{"formula": "gaseous Co(EtCp)(OH)⁺", "case": "singlet, cation of: (ethylcyclopentadienyl)(hydroxo)cobalt", "xc": "ωB97M-V//ωB97X-D3(BJ)", "remark": "a ground state's spin is unsure", "ΔE_el (quintet − singlet) [eV]": 0.46}